Computed values

Q: What does revPBE give for GeSi5N8 (Pm) (-1.5% biaxial strain in the (001) plane)?
A: The theoretical band-gap energy is 4.2 eV.

Q: What does DFT-r2SCAN give for InGaAs2 (P3m1)?
A: The min. optical phonon freq. at Γ (imag. as negative) is 37.88 cm⁻¹.

As measured, WS2 (P63/mmc) has a bulk modulus of 61 GPa.
Task: estimate the GFN1-xTB (tight binding) result for 2H-tungsten disulfide (P63/mmc) (remark: doubtful: it relaxed to a cell whose proportions differ from the given one's by over 8%).
Answer: bulk elastic modulus 63 GPa

Q: What does rev-vdW-DF2 give for Pb2CdI6 (P3m1)?
A: The V/N is 40 Å^3/atom.